Computed values

[HSE06-D3(BJ)] OH-terminated α-cristobalite SiO₂(101) with 4.9 single Si-OH groups per nm², band of the Si-O stretch of OH bonded to Si (mixed with the motion of the slab's own bonds; the higher in wavenumber of 2 such; one mode per cell) at the reacting site before the step O-HfCl3* + H2O2 → O-HfCl2(OOH)* + HCl (earlier: HfCl4 binds at O-H and loses Cl as HCl), lateral cell size 1.6 nm² (remark: such values missed their lab check in r2SCAN+rVV10): harmonic vibrational wavenumber ν̃ = 992 1/cm